When Co1 Ge1 Zn2 (P6₃/mmc, #194) is calculated with DFT-PBEsol, the formation energy is -0.2 eV atom⁻¹. When Ni2 Se3 Te1 (Pm, #6) is calculated with r2SCAN+D3(BJ), the theoretical E_gap is 0.0 eV. We ran DFT (r2SCAN) on B2 Co1 Fe2 (Immm, #71) (under an applied pressure of 10 GPa) and found that its theoretical E_gap is 0.0 eV. When Ba3Mn2S6 (I4/mmm) (spins ferromagnetic) is calculated with hybrid DFT (HSE06), the theoretical E_gap is 0.0 eV. We ran GW (G0W0 from HSE06) on Ag1 Ba2 F2 Li1 Te2 (P4̄m2, #115) (shear strain of +4.5% between the [001] and [100] directions) and found that its theoretical E_gap is 3.5 eV. When Al1 Au1 Sc1 (P6̄2c, #190) (+1.6% (101̄0) biaxial strain) is calculated with PET-OMat-S (machine-learned potential), the strain energy is 4.691 meV per atom and the average in-plane stress (σxx + σyy)/2 (tensile > 0) is 2.391 GPa. When S1 Sb1 Sc1 (P4/nmm, #129) is calculated with PET-OMat-S (machine-learned potential) (remark: without LO-TO splitting), the ω_max(Γ) is 286 1/cm. When Fe1 Ni3 (P6₃/mmc, #194) is calculated with DFT (r2SCAN), the theoretical E_gap is 0.0 eV. When In4 Ir1 Pt3 Sr2 (P4̄m2, #115) (under an applied pressure of 1.5 GPa) is calculated with optB88-vdW, the theoretical E_gap is 0.0 eV. We ran DFT-PBEsol on Al2 Ba2 O5 (P4/mmm, #123) (remark: doubtful: two programs disagree under PBEsol) and found that its formation energy is -2.9 eV atom⁻¹. We ran PET-OMat-S (machine-learned potential) on Au1 Cu2 Fe1 (R3̄m, #166) and found that its atomic volume is 14 A^3/atom. When C1 Ge1 La1 Zn2 (Cmcm, #63) is calculated with DFT (LDA), the density of electronic states g(E) within roughly 0.2 eV on either side of the Fermi level is 0.419 states/eV per atom.